First-principles data

Crystal & Space group & System & Theory & Result \\
\hline
InP$_{2}$N$_{4}$ & No. 189 & temperature: 300, mass of: In, mass: 24.3 & Boltzmann equation in r²SCAN, with In's mass set to 24.3 & relative coherence contribution to the lattice thermal conductivity at 300 K (BTE, r2SCAN, one element's mass changed) 0.42 %; four-phonon scattering fraction for heat-carrying modes at 300 K from the Boltzmann transport equation with r2SCAN and an altered atomic mass for one element 3.5 %; phonon mean free path at 50% cumulative lattice thermal conductivity at 300 K (BTE, r2SCAN, one element's mass changed) 201.5 nm; lattice thermal conductivity along the a axis at 300 K from the Boltzmann transport equation in r2SCAN with the atomic mass of one element changed 58.71 W/m·K; b-axis lattice thermal conductivity at 300 K (BTE, r2SCAN) with the atomic mass of one element changed 58.71 W/m·K; κ$_{L}$ along c at 300 K (r2SCAN BTE, mass of one atomic species changed) 18.92 W/m·K \\
CsAsTe & No. 114 & temperature: 300 & r²SCAN+rVV10 & κ$_{L}$,c(300 K) from DFT (r2SCAN) + phonon BTE 0.14 W/m·K \\
InSbSi$_{2}$Se$_{6}$ & No. 163 & - & a symmetry test for polarity (on r²SCAN+rVV10's structure) & intrinsic ferroelectric switching field E$_{sw}$ 0 MV/cm \\
Li$_{2}$Ca$_{2}$Cu$_{3}$Zn$_{12}$ & No. 166 & (12$\bar{3}$2) slab & r²SCAN & surface energy 1.17 J m-2 \\
Li2HfNbIrPtGa2 & R3m & - & r²SCAN & volumetric mass density 11.32 g/cc; energy relative to competing phases 7 meV per atom; atomization energy per atom 5.08 eV atom⁻¹ \\
Ni$_{3}$Cu$_{2}$P$_{8}$ & No. 2 & - & HSE06 & calculated smallest direct band-gap energy E$_{g}$,dir 0.43 eV \\
Pd$_{5}$Au$_{2}$In$_{2}$ & No. 63 & (100) slab & r²SCAN & surface energy 1.30 J m-2 \\
Na$_{2}$ZnSnGe$_{4}$ & No. 122 & - & r²SCAN & cell volume per atom 22.3 Å³/atom \\